Simulation summary

According to r2SCAN, chalcopyrite CdSnP₂ has a density of 4.77 g/cm³, an energy above competing phases of -26 meV/atom and a cohesive energy of 2.95 eV/atom. As measured, it has a density of 4.86 g/cm³ (chalcopyrite, from lattice constants).